DFT results

PBEsol predicts that Sb_Te in a sheet of Y₂Te₂Se (1 in 14) (remark: doubtful) has a workfunction of 5.5 eV.